Calculated properties

- cubic Fe₂BO₄ (Fd3̄m): DFT (PBE) highest magnetic moment on any atom 3.50 μB, saturation magnetic polarisation J_s 0.00 T, magnitude of the spin polarization at the Fermi level 0.0 %, lowest energy among non-FM spin configurations, referenced to FM -14 meV per magnetic atom
- tetragonal Li₂Co₃ (P4/nmm): DFT (r2SCAN) (remark: the magnetic order is undecided) magnetic moment per atom 1.12 Bohr magnetons per atom
- monoclinic VSbO₄ (P2₁/m): r²SCAN+rVV10 bulk elastic modulus 28 GPa
- orthorhombic Cs₂FeCrS₄ (Imm2): DFT (r2SCAN) E_f -1.16 eV per atom